SrSi₂ in P3̄m1, (112̄0) surface plane, 7.9 Å film
functional: PET-OMAD-S (machine-learned potential)
surface energy γ: 0.66 J/m²

Hf₂ZrCN₂ in P3̄m1, (101̄0) surface plane, 5.6 Å film
functional: GGA-PBE
DOS within ~0.2 eV of E_F: 0.500 states/eV per atom

SnSiO₄ in C2
functional: HSE
calculated E_g: 4.26 eV

GeSi7 in Cmm2, (010) surface, 9.5 Å film, hydrogen-capped
functional: LDA
remark: doubtful: it includes the strain energy of another functional's geometry
surface formation energy with respect to the bulk and H₂ molecules: 0.235 J/m²

Ga₃P₂As in P3m1, neutral As_P (site 2 of 2), 24-atom cell
functional: r²SCAN
avg. 1NN radial relaxation around the defect (+ outward, − inward): 0.053 angstrom
largest displacement of a host atom: 0.063 angstrom

InLiO in P4/mmm, (110) surface plane, 6.2 Å film
functional: LDA
electron work function: 4.11 eV

4H-CdI₂, atomically thin sheet, 2 layers
functional: HSE06@PBE
ionization energy: 6.82 eV

SrPtGe3 in I4mm, (100) surface, 6.7 Å film
functional: r²SCAN
electron work function: 3.96 eV